{"formula": "FrCu3S2", "sg": "P-3m1", "xc": "vdW-DF2", "remark": "doubtful: it relaxed to a cell whose proportions differ from the given one's by over 8%", "elastic constant C13 [GPa]": 12.35, "elastic constant C33 [GPa]": 15.85, "elastic constant C44 [GPa]": 11.80, "Poisson's ratio (Voigt–Reuss–Hill average)": 0.315, "polycrystalline longitudinal sound velocity [km/s]": 2.295, "transverse elastic wave velocity in the polycrystal [km/s]": 1.193}
{"formula": "Ti3Co5Al2", "sg": "P4/mmm", "xc": "DFT (PBEsol)", "magnetization M [μ_B/atom]": 0.20}
{"formula": "PtCd15", "sg": "P-6m2", "xc": "DFT (r2SCAN)", "cell volume per atom [Å3/atom]": 20.5}
{"formula": "TiVPt14", "sg": "Imm2", "xc": "DFT (PBEsol)", "ΔHf [eV per atom]": -0.29}
{"formula": "ZnGaAlSe4", "sg": "I-4", "xc": "MACE-MPA-0 (machine-learned potential)", "ΔHf [eV per atom]": -0.75}
{"formula": "BaGa4O7", "sg": "Pmn2_1", "case": "+1% biaxial strain in the (001) plane", "xc": "DD-r2SCANH", "calculated direct gap Eg,dir [eV]": 6.123}
{"formula": "ScInGa2Se6", "sg": "Imm2", "xc": "hybrid DFT (HSE06)", "cell volume per atom [Å3/atom]": 25.2}
{"formula": "Sc2Ru3Co", "sg": "R-3m", "xc": "PET-OMat-S (machine-learned potential)", "cell volume per atom [Å3/atom]": 15.7}
{"formula": "In3Ga4NAs6", "sg": "R3m", "xc": "DFT (PBEsol)", "DOS within ~0.4 eV of EF [states/eV per atom]": 0.103}
{"formula": "Ge3SeTe2", "sg": "Immm", "xc": "PET-OMAD-S (machine-learned potential)", "ΔHf [eV per atom]": -0.13}
{"formula": "ReSn2S2Se4", "sg": "P3m1", "xc": "r2SCAN+rVV10", "DOS within ~0.2 eV of EF [states/eV per atom]": 0.307}
{"formula": "WGe2", "sg": "I4/mmm", "case": "-2.4% biaxial strain in the (110) plane", "xc": "HSE12s", "DOS within ~0.2 eV of EF [states/eV per atom]": 0.077, "strain-induced change in total energy [meV atom⁻¹]": 30.14, "average in-plane normal stress (+ tensile, − compressive) [GPa]": -14.37}